Computed values

When BaRuCoAs2 (I-4m2) is calculated with DFT (r2SCAN), the out-of-plane (c-axis) ρλ product is 41.33 10⁻¹⁶ Ω m².

We ran DFT-PBEsol on MoPt2-type Ni2V (+1.6% biaxial strain in the (010) plane) (remark: without LO-TO splitting) and found that its highest Γ-point phonon frequency is 271 cm-1.

We ran DFT (LDA) on Ag2ZnGeS2Se2 (Fmm2) and found that its enthalpy of formation is -0.35 eV per atom.

We ran DFT-PBEsol on scandium niobium oxide (Sc5Nb2O12) (C2/m) (-1% biaxial strain in the (100) plane) and found that its density of states within about 0.4 eV of the Fermi energy is 0.057 states/eV per atom, its strain energy E_s is 1.949 meV per atom and its mean in-plane stress (negative in compression) is -2.823 GPa.

We ran DFT (r2SCAN) on copper gold aluminum sulfide (CuAuAl2S4) (I-4) and found that its hole effective mass m_h* harmonically averaged over directions is 0.981 m₀ and its Γ-point frequency of the computational cell's topmost phonon branch is 455.6 cm-1.

When AlO4Sb (P21) is calculated with HISS+SOC, the volume is 20.3 Å³ per atom.

We ran DFT-PBEsol on the Ba-Mg-Au-Ga compound BaMgAu2Ga (I-4m2) and found that its ρ(300 K) is 25.4 μΩ cm.

When cubic S2Ti (+6.75% shear strain between [110] and [001]) is calculated with BEEF-vdW, the lowest Γ-point phonon frequency excluding acoustic modes (imaginary reported as negative) is -101.2 cm-1.